DFT-r2SCAN predicts that the (010) face of Y3Ge4 (space group Cmcm, orthorhombic) has a surface energy σ of 0.93 J/m^2.
r2SCAN+rVV10 predicts that the (100) face of Ca3TlN (space group Pm-3m, cubic) has a surface energy σ of 0.79 J/m^2.